DFT results

Crystal, Space group, Theory, E_f [eV atom⁻¹], observed
tetragonal Mg2VO4, "I4_1/amd, No. 141", r2SCANh, -2.9, -
orthorhombic CaLa3MgAlO8, "Amm2, No. 38", HSE06, -3.3, -
trigonal SrAl2Ge2O8, "P-3, No. 147", r²SCAN, -2.7, -
Li3Zn2SbO6, C2/m, r²SCAN, -1.9, -
AlAs, -, r2SCAN+rVV10, -0.6, formation enthalpy = -29 kcal/mol
D0a TiCu3, -, r²SCAN, -0.1, -
MgAlO(PO4), P21/c, r2SCAN+rVV10, -3.0, MgAlO(PO4) (phase not stated): formation enthalpy = -2394 kJ/mol
monoclinic Bi3SbS6, "P2_1/m, No. 11", r2SCAN+rVV10, -0.4, -
cubic In7Te, "Fm-3m, No. 225", vdW-DF-cx, 0.0, -
NaCdAs, P4/nmm, r2SCAN+rVV10, -0.5, -
orthorhombic Th4NSe3, "Cmmm, No. 65", r²SCAN, -1.6, -
monoclinic Rb2SnTe4, "P2_1/c, No. 14", HSEsol, -0.7, -
FeSi-type OsSi, P213, HSE06, -0.5, formation enthalpy = -65.2 kJ/mol (298 K)
Zr2TaC2, C2/c, r²SCAN, -0.8, -
tetragonal Cu2ZnSiTe4, "I-4, No. 82", HSE06+D3, -0.2, -
orthorhombic TaVNi, "Amm2, No. 38", r²SCAN, -0.2, -
hexagonal NaSrPO4, "P6_1, No. 169", r²SCAN, -2.8, -
monoclinic Cu2Mn3O8, "C2/m, No. 12", r²SCAN, -1.6, -
rhombohedral ordered Mg0.5Cd0.5O, "R-3m, No. 166", r²SCAN, -2.1, -
orthorhombic Ti6MnRu5, "Immm, No. 71", r²SCAN, -0.7, -
tetragonal ordered Mg0.25Cd0.25Zn0.5Se, "I-4, No. 82", r²SCAN, -1.0, -
tetragonal LuPaO4, "P4/mmm, No. 123", r²SCAN, -4.0, -
tetragonal Ag2CdGeTe4, "I-4, No. 82", r²SCAN, -0.2, -
rhombohedral Gd3InO6, "R-3, No. 148", r²SCAN, -3.3, -
Ba2ZrS4, I4/mmm, r²SCAN, -2.2, -
KBaCoH6, F-43m, r²SCAN, -0.5, -
rhombohedral Ca2Pt3O8, "R-3m, No. 166", r²SCAN, -1.5, -
tetragonal ZnSe2, "P-42_1m, No. 113", r2SCAN+rVV10, -0.5, -
rhombohedral Ba2AgO2Cl, "R-3m, No. 166", r2SCAN+rVV10, -2.3, -
orthorhombic Ho3AlC3, "Pmma, No. 51", r²SCAN, -0.6, -
monoclinic NaCuMg3V3O12, "C2/c, No. 15", r2SCAN+U, -2.5, -
tetragonal BaSe3, "P-42_1m, No. 113", r2SCAN+rVV10, -1.3, -